Calculated properties

K3ScH2F4 in C2/m; r²SCAN (remark: doubtful: the cell and its end members may not have kept one structure); alloy formation enthalpy from the C2/m parent compounds K$_{3}$ScF$_{6}$ and K$_{3}$ScH$_{6}$ -5.133 meV/atom